Simulation summary

Compound	Case	Method	Remark	Result
gas-phase dissociation Ca(O2CH)⁺ → Ca + O2CH⁺ (rearranged)	-	ωB97M-V//ωB97X-D3(BJ)	not checked against measurements	dissociation energy at 0 K 6.68 eV
clean α-Al2O3(0001)	ligand transfer O* + MoF6 → O-MoF5* + F*, which hands F to a top Al atom (originally bonded to 3 O), 1.37 nm^2 surface supercell	rev-vdW-DF2//r2SCAN+rVV10	not checked against measurements; other bonds change too	reverse barrier 1.96 eV
amorphous In-Ga-Zn oxide (In:Ga:Zn = 1:1:2)	O atom (bonded to 1 In and 3 Zn at 1.90 to 2.07 Å), defect-free, quenched sample 4	DFT (r2SCAN)	such values missed their lab check; a learned potential made the glass	quadrupole coupling C_Q of ¹⁷O -3.51 MHz; field-gradient asymmetry η 0.69
wurtzite gallium nitride	Ru-on-Ga substitution (Ru_Ga), total magnetization (μB): 1 for q = +2, 0 for q = +1	HISS	such barriers missed their lab check, and real ones can be far lower	Marcus capture barrier (hole capture at charge +1) 0.00 eV